formula & system & functional & remark & result \\
\hline
oxygen vacancy with incorporated nitrogen near the interface between amorphous HfO$_{2}$ and the amorphous InGa$_{3}$Zn$_{2}$O$_{8}$ beneath it & 0.2 Å into the a-HfO$_{2}$ from interface 1 & TASK & one site in one model; a metastable level in HSE06; the glass itself may hold the carrier; includes a wider rearrangement of the stack; its depth differs with its charge; the same calculation in HSE06 missed its lab check & transition level above valence band of amorphous InGa3Zn2O8 (+1/0) 2.61 eV \\
amorphous HfO$_{2}$ surface with an OH density of 6.7 nm⁻² & reaction O-H* + Hf(OtBu)4 → O-Hf(OtBu)3* + tBuOH (Hf(OtBu)4 = tetrakis(tert-butoxo)hafnium) at a full inhibitor layer of (dimethylamino)trimethylsilane (bound by SiMe3(NMe2) + H* → SiC3H9* + C2H7N; 2.5 per nm²), less one molecule per cell,, surface cell area 1.19 nm², p = 10 Pa & transition-state theory on optB88-vdW//r2SCAN+rVV10 & not checked against measurements; one patch of a glass that a learned potential made; with estimated vibrations & log10 of the reverse rate constant in s⁻¹ (250 °C) 11.8; log10 of the reaction probability per collision (250 °C) -9.8 \\